We ran r2SCAN+rVV10 on LaP3O9·3H2O [P-6] and found that its energy of formation is -2.07 eV per atom.
When MnZr3N4 [Pm-3m] is calculated with r²SCAN, the energy of formation is -1.63 eV per atom.
When As₄Te₂S₃ [P2₁/m] is calculated with r2SCAN+D4, the energy of formation is -0.06 eV per atom.
We ran r2SCAN+rVV10 on Bi₂CdS₄ [Pnma] and found that its energy of formation is -0.53 eV per atom.
When Co2SiO4 [Fd-3m] is calculated with r2SCAN+rVV10, the energy of formation is -1.93 eV per atom. Measurements on Co2SiO4 (Pnma) find a formation enthalpy of -2.19 eV/atom (single crystal, 298 K).
We ran r²SCAN on Cu₃Mn₂O₃F₃ [P1] and found that its energy of formation is -1.63 eV per atom.
We ran r²SCAN on B4CO4 [I-4] and found that its energy of formation is -1.84 eV per atom.
We ran r2SCAN+rVV10 on KCuHfS3 [Cmcm] and found that its energy of formation is -1.49 eV per atom.
When La₄Co₃Ni [Pmm2] is calculated with PBE, the energy of formation is -0.12 eV per atom.
When BaFe₂Se₄ [I4/m] is calculated with r²SCAN, the energy of formation is -1.02 eV per atom.
We ran PBE on TiIrAl [Pnma] and found that its energy of formation is -0.81 eV per atom.
We ran HSE06+D3 on Pt₂SnS₆ [P3̄1m] and found that its energy of formation is -0.46 eV per atom.
We ran r2SCAN+U on Cs₇Mn₂F₁₁ [Cmmm] and found that its energy of formation is -2.91 eV per atom.
We ran r²SCAN on Sr₂Mn₄GeP₃ [P4/mmm] and found that its energy of formation is -0.86 eV per atom.
When rhombohedral BiAlO3 [R3c] is calculated with r2SCANh, the energy of formation is -2.26 eV per atom.
When Co3F14 [P-3] is calculated with r²SCAN, the energy of formation is -1.57 eV per atom.